Calculated properties

With r²SCAN, we obtain for Ag₃BiSe₄ (Amm2) an electronic DOS in a window of about ±0.4 eV centered on the Fermi energy of 0.545 states/eV per atom and an energy per atom referenced to the I-42m atomic arrangement of 12.13 meV per atom.

Calculations on ordered ZrAuAl₀.₂₅Ga₀.₇₅ (P-43m) (+3% uniaxial deformation along [001]) with LDA+SOC yield a mean atomic volume of 19.8 Å^3/atom.

Calculations on Ag₂F₇Zn₂ (C2/m) with GGA-PBEsol yield a mean atomic volume of 15.7 Å^3/atom.

With r²SCAN, we obtain for Nb2MoRu (P4/mmm) an electronic DOS in a window of about ±0.2 eV centered on the Fermi energy of 0.418 states/eV per atom.

Calculations on AsC₂Ti₃ (P6₃/mmc) with r²SCAN yield an a-axis lattice constant of 3.159 Å, a unit cell dimension c of 16.91 Å, a theoretical density of 5.509 g/cm³, a nearest-neighbor distance averaged over all atoms of 2.219 Å, a shortest center-to-vertex distance in the Ti coordination polyhedron of 2.118 Å and a longest Ti bond length in the first coordination shell of 2.222 Å.

With HSE, we obtain for CuIn₄O₇ (C2/m) (under an applied pressure of 8 GPa) an electronic DOS in a window of about ±0.4 eV centered on the Fermi energy of 0.046 states/eV per atom.

With MACE-MPA-0 (machine-learned potential), we obtain for Eu₂O₂Te (P-3m1) a compression modulus of 61 GPa.

Calculations on NbNi₅ (F-43m) (under an applied pressure of 3 GPa) with SCAN yield an electronic DOS in a window of about ±0.2 eV centered on the Fermi energy of 0.695 states/eV per atom.

With GGA-PBEsol, we obtain for GeIn₄Sc₅ (P4/mmm) a formation energy from the elements of -0.53 eV/atom.

Calculations on Mn3Ge (P63/mmc) (+0.8% uniaxial strain along [1-100]) with r²SCAN yield a calculated band gap of 0.00 eV. In experiments on unstrained Mn3Ge (phase not stated), the band gap is 0 eV (a metal, no gap).

With SevenNet-0 (machine-learned potential), we obtain for Pd9CoSn2 (P4/mmm) a compression modulus of 162 GPa.

With r²SCAN, we obtain for MoPd₉Ta₂ (P4/mmm) an electronic DOS in a window of about ±0.4 eV centered on the Fermi energy of 0.660 states/eV per atom, a spin polarization near EF of 40.85 % and a max. atomic spin moment ms of 2.602 μB.